Task: estimate the HSE06 ΔSCF on r2SCAN+rVV10 geometries result for an N atom (in C6H18N3Sn; bonded to 2 C and Sn; one of 3 alike) of the adsorbed product of the step O-H* + Sn(NMe2)4 → O-Sn(NMe2)3* + HNMe2 on Si(100)-2×1 surface saturated with H–Si–Si–OH dimers, all oriented the same way within a row (coverage 0.85 per nm²) (remark: not checked against measurements; the surface is metastable, as it has a lower form; the product may have lower forms).
Answer: N 1s BE shift vs. N bonded to 2 C and Sn in Sn(NMe2)4(g) -0.13 eV

Task: estimate the r2SCAN ΔSCF result for an Ir interstitial defect in beta-silicon nitride (#176) (charge +3, atom: N with 3 Si at 1.78 to 1.82 Å and 1 Ir at 2.27 Å, 2.3 Å from the defect) (remark: such values missed their lab check).
Answer: N 1s binding energy shift with respect to the corresponding site in the pristine bulk 2.49 eV, N 1s core-level binding energy shift relative to the average over N sites in the perfect crystal 2.59 eV, N 1s initial-state CLS vs. the equivalent site in defect-free bulk 3.06 eV and screening contribution to the N 1s binding-energy shift with respect to the corresponding site in the pristine crystal -0.57 eV

Q: What does RPBE ΔSCF on r2SCAN+rVV10 geometries give for an N atom (bonded to 2 C and Hf) of intact adsorbed HfCp(NMe2)3 on Ir(111) (clean surface) (coverage 0.98 per nm²) (remark: not checked against measurements; partly dissociated, with a bond stretched by over 18%; the hole is probably overscreened in this small cell; a charge-transfer final state, so the main line may lie higher)?
A: The core-level N 1s binding-energy shift (relative to N bonded to 2 C and Hf in gaseous HfCp(NMe2)3, a mean over 3 such atoms, after adding the adsorbate-free surface's work function) is 0.18 eV.

Task: estimate the RPBE ΔSCF on r2SCAN+rVV10 geometries result for an N atom (bonded to 2 C and Ta; N-C 1.44 to 1.46 Å, N-Ta 2.05 Å) of intact adsorbed Ta(NMe2)5 on bare TiN (100) substrate (coverage 0.86 per nm²) (remark: not checked against measurements; the hole is probably overscreened in this small cell).
Answer: core-level N 1s binding-energy shift (relative to N bonded to 2 C and Ta in gaseous Ta(NMe2)5, a mean over 5 such atoms, after adding the adsorbate-free surface's work function) -1.59 eV

Q: What does RPBE ΔSCF on r2SCAN+rVV10 geometries give for an N atom (bonded to 2 C and Si, and to W of the surface) of intact adsorbed SiMe3(NEt2) on W(110) (clean surface) (coverage 0.88 per nm²) (remark: not checked against measurements)?
A: The core-level N 1s binding-energy shift (relative to N bonded to 2 C and Si in gaseous SiMe3(NEt2), after adding the adsorbate-free surface's work function) is 0.67 eV.

Task: estimate the r2SCAN ΔSCF on r2SCAN+rVV10 geometries result for an N atom (in C2H6N; bonded to 2 C, and to 2 Cu of the surface) of reacted Sn(NMe2)4 (split into C6H18N3Sn (on Cu) and C2H6N (on Cu)) on Cu(111) (clean surface) (coverage 0.67 per nm²) (remark: not checked against measurements; other products may be lower).
Answer: vacuum-referenced N 1s binding-energy shift (using the adsorbate-free surface work function) relative to N bonded to 2 C and Sn in gaseous Sn(NMe2)4 -0.92 eV, N 1s initial-state CLS (vs. N bonded to 2 C and Sn in gas-phase TDMASn, adsorbate-free surface work function added) 1.64 eV and final-state (screening) part of the N 1s shift (relative to N bonded to 2 C and Sn in gaseous Sn(NMe2)4, after adding the adsorbate-free surface's work function) -2.56 eV

Task: estimate the r2SCAN ΔSCF on r2SCAN+rVV10 geometries result for an N atom (bonded to 2 C and Zr; one of 2 alike) of intact adsorbed Zr(NMe2)4 on dehydrated amorphous SiO$_2$ with strained, exposed Si sites and 1.4 free OH/nm² (coverage 0.69 per nm²) (remark: not checked against measurements; one small patch, and a learned potential made the glass; the surface is metastable, as it has a lower form).
Answer: ΔBE(N 1s) relative to N bound to 2 C and Zr in Zr(NMe2)4(g) 1.52 eV, N 1s core-level shift in the initial-state approximation, referenced to N with 2 C and one Zr as bonded neighbors in gaseous Zr[N(CH3)2]4 2.14 eV and final-state effect in the N 1s core-level binding energy shift with respect to N coordinated to 2 C and Zr in gas-phase TDMAZ -0.62 eV

Task: estimate the r2SCAN ΔSCF on r2SCAN+rVV10 geometries result for an N atom (in C9H17N2Zr; bonded to 2 C and Zr) of the adsorbed product of the step O-H* + ZrCp(NMe2)3 → O-Zr(C5H5)(NMe2)2* + HNMe2 on hydroxylated bixbyite In$_2$O$_3$(111) substrate with 3.4 × 10¹⁴ bridging OH groups/cm² (coverage 0.56 per nm²) (remark: not checked against measurements; the product may have lower forms).
Answer: N 1s BE shift relative to the average over 3 N atoms with 2 C and one Zr neighbor in free ZrCp(NMe2)3 molecules -0.24 eV, initial-state part of the N 1s shift (relative to N bonded to 2 C and Zr in gaseous ZrCp(NMe2)3, a mean over 3 such atoms) 0.93 eV and final-state (screening) part of the N 1s shift (relative to N bonded to 2 C and Zr in gaseous ZrCp(NMe2)3, a mean over 3 such atoms) -1.17 eV